| Formula | Symmetry | System | Functional | Remark | Result |
|---|---|---|---|---|---|
| In$_2$VZr$_3$C$_2$ | P3m1 | - | r2SCAN | - | lattice constant a 3.291 Å; lattice constant c 14.61 Å |
| RuScK$_2$O$_6$ | Fm$\bar{3}$m | scandium-site calcium, 1 out of 4 | rev-vdW-DF2 | doubtful: it includes the strain energy of another functional's geometry | substitution energy 3.45 eV |